First-principles data

Sb6SeTe8 (space group P3m1) by r²SCAN+rVV10 -> ΔEf -0.14 eV/atom